First-principles data

| crystal | space group | functional | result |
|---|---|---|---|
| MgZrTi3S8 | R-3m | r2SCAN | bulk resistivity times mean free path along the axis where the product is largest 132 ×10⁻¹⁶ Ω m² |
| La3RhPt | #11 | r2SCAN | volume-normalized absorption cross section of a small nanosphere in water (400–700 nm) 18 μm²/μm³; volume-normalized absorption cross section of a small nanosphere in water (700–1350 nm) 5.4 μm²/μm³ |
| Ba2PdSi3 | #69 | r2SCAN | DOS at the Fermi level 0.58 per eV per atom |
| SrLaAgTe3 | #12 | r2SCAN+rVV10 shifted to the HSE06 gap | calculated E_onset − Eg 0.62 eV; direct optical absorption onset E_onset at 10 μm⁻¹ 2.50 eV; α at 589 nm (direct transitions only) 2.4 per μm; ideal solar conversion efficiency of a 0.5 micron thick PV cell without phonon-assisted absorption 17.1 % |
| Sr3Al | #123 | r2SCAN | Sr–Al nearest-neighbor distance 3.44 Å; distance between nearest strontium atoms 3.79 Å |
| TaNi4Pd | #216 | r2SCAN | second-order elastic constant C11 387 GPa; second-order elastic constant C12 171 GPa; second-order elastic constant C44 126 GPa |
| RhCu3Al6 | #156 | r2SCAN | ε′(633 nm) 9.6; imaginary relative permittivity (2nk) at 633 nm 22 |
| ZnBe3Te4 | #215 | r2SCAN | first-order pressure coefficient of the electronic gap -23.4 meV/GPa; calculated dE_g/d ln V 1.32 eV; calculated rate of change of the minimum vertical gap with the natural logarithm of volume 1.32 eV; hydrostatic bulk modulus 56.7 GPa |